Crystal	Space group	Theory	Heat of formation [eV/atom]
Sc₄Au₃SrO₁₂	Im3̄	r2SCAN	-2.32
GaCd₂LiS₄	I4̄2m	r2SCAN	-1.00
TaNb6Co6	R-3m	r2SCAN	-0.10
Fe₂Hf₆N	P2₁/c	r2SCAN	-0.44